Simulation summary

## Ti5Cu in Cmmm
PET-OMat-S (machine-learned potential) results
shear modulus (Hill average): 22.46 GPa
Young's modulus (Hill average): 62.82 GPa
Poisson's ratio (Hill average): 0.399
longitudinal speed of sound in a polycrystal: 5.078 km/s
transverse speed of sound in a polycrystal: 2.086 km/s
elastic Debye temperature: 277.6 K

## Hf2CSb in P63/mmc
SevenNet-l3i5 (machine-learned potential) results
remark: doubtful: it relaxed to a cell whose proportions differ from the given one's by over 8%
shear modulus (Hill average): 49.25 GPa
Young's modulus (Hill average): 131.9 GPa
elastic constant C11: 204.5 GPa
elastic constant C12: 95.80 GPa
elastic constant C13: 104.5 GPa
elastic constant C33: 211.4 GPa

## Sr₃Lu₂O₅Te in P4/mmm
SevenNet-l3i5 (machine-learned potential) results
shear modulus (Hill average): 31.55 GPa
Young's modulus (Hill average): 83.48 GPa
elastic constant C11: 147.3 GPa
elastic constant C12: 95.25 GPa
elastic constant C13: 42.87 GPa
elastic constant C33: 93.88 GPa

## ordered Cd₀.₆₂₅Hg₀.₃₇₅S in P3m1
DFT-PBEsol results
shear modulus (Hill average): 16.74 GPa
Young's modulus (Hill average): 46.00 GPa
elastic constant C11: 84.80 GPa
elastic constant C12: 52.67 GPa
elastic constant C13: 44.52 GPa